Simulation summary

Task: estimate the DFT-LDA result for BiK2Cs (Fm-3m, no. 225).
Answer: E_form -0.47 eV/atom

Task: estimate the DFT (PBEsol) result for Ni2AlSi (Fm-3m).
Answer: E_form -0.59 eV/atom

Q: What does BLYP give for Sn2AlGaRh4 (Pmmm, no. 47) (remark: doubtful: it includes the strain energy of another functional's geometry)?
A: The E_form is -0.31 eV/atom.

Task: estimate the MS-B86bl result for RhIr6Ti (Fm-3m, no. 225).
Answer: E_form -0.38 eV/atom

Task: estimate the rev-vdW-DF2 result for PdTa2S4Se2 (C2/m).
Answer: E_form -0.95 eV/atom

Task: estimate the SevenNet-l3i5 (machine-learned potential) result for NiCuIn (Amm2).
Answer: E_form -0.05 eV/atom

Task: estimate the RPA@r²SCAN result for PNS (P32, no. 145).
Answer: E_form -0.05 eV/atom

Q: What does MACE-MPA-0+D3(BJ) (machine-learned potential) give for K2LuInO4 (P2/m)?
A: The E_form is -2.45 eV/atom.

Q: What does WC give for V2GaInO8 (C2/m, no. 12) (remark: doubtful: it includes the strain energy of another functional's geometry)?
A: The E_form is -2.25 eV/atom.

Q: What does HSE06 hybrid DFT give for Zn2Mg3Te5 (I-4m2, no. 119)?
A: The E_form is -0.86 eV/atom.

Q: What does rev-vdW-DF2 give for In2PdZr (P4/mmm, no. 123)?
A: The E_form is -0.43 eV/atom.

Q: What does DFT (PBEsol) give for TaAgCl6 (R-3, no. 148)?
A: The E_form is -1.16 eV/atom.

Q: What does r2SCAN meta-GGA give for Zn4HgSe2Te3 (R3m, no. 160)?
A: The E_form is -0.55 eV/atom.

Q: What does optB86b-vdW give for BeCu2SnTe4 (I-4)?
A: The E_form is -0.16 eV/atom.

Task: estimate the DFT (PBEsol) result for Ga3Al2P4Sb (R3m).
Answer: E_form -0.37 eV/atom

Task: estimate the HSE06 hybrid DFT result for In5N4P (R3m, no. 160).
Answer: E_form 0.12 eV/atom

Task: estimate the rMS-RPBEl result for NiLiMg2 (P4/mmm, no. 123).
Answer: E_form -0.01 eV/atom

Q: What does HSE06 hybrid DFT give for In2B3N5 (I-4m2)?
A: The E_form is -0.13 eV/atom.

Task: estimate the PET-OMat-S (machine-learned potential) result for AlAu3 (Imm2, no. 44) (remark: doubtful: it relaxed to a cell whose proportions differ from the given one's by over 8%).
Answer: E_form -0.25 eV/atom

Task: estimate the r2SCAN meta-GGA result for TaSrNO2 (Ima2, no. 46).
Answer: E_form -2.68 eV/atom

Q: What does HSE06 hybrid DFT give for CoHfP (P-62m, no. 189) (remark: doubtful: it includes the strain energy of another functional's geometry)?
A: The E_form is -0.89 eV/atom.

Q: What does WC give for Nb2W2VC5 (P3m1) (remark: doubtful: it includes the strain energy of another functional's geometry)?
A: The E_form is -0.19 eV/atom.

Q: What does rev-vdW-DF2 give for W3SSe5 (P3m1, no. 156) (remark: doubtful: it includes the strain energy of another functional's geometry)?
A: The E_form is -0.34 eV/atom.

Q: What does r2SCAN meta-GGA give for CuVTiTa (Ama2, no. 40)?
A: The E_form is 0.04 eV/atom.